According to r2SCAN+rVV10, the (10-11) surface of BaCaAs2 [#187] (outermost layer half a layer of As, subsurface Ca, from the bulk band edges) has an IP of 3.8 eV.
At the r²SCAN level, a dilute Ba solute on Ti's site in Ti4BN2 [Cmcm] shows a solution energy at the solubility limit of 7.07 eV and a volume change ΔV of 16.9 Å³ per solute atom.